[RPBE molecular dynamics] one-layer-thick 2D MoS₂, one impact of a neutral 25 eV N atom, incidence along the surface normal, lateral distance 1.44 Å to one S at the top and 1.89 Å to another S at the top, slab temperature 0 K (remark: not checked against measurements; one trajectory, not a mean): kinetic energy of the transmitted N = 19.49 eV, share of its energy that the transmitted N keeps = 77.9 %
[r2SCAN meta-GGA] amorphous gallium-zinc oxide (2:1 Ga:Zn), Zn atom (bonded to 4 O; 3.76 Å from the defect) at an O vacancy (charge 0; the missing O was bonded to 2 Ga and 2 Zn; nearest metals Zn at 2.1 Å, Ga at 2.2 Å, Ga at 2.2 Å, Zn at 2.3 Å and Ga at 3.5 Å) (remark: such values missed their lab check; a learned potential made the glass): C_Q (e²qQ/h) of ⁶⁷Zn = -23.2 MHz, asymmetry ηQ of the quadrupole coupling tensor = 0.48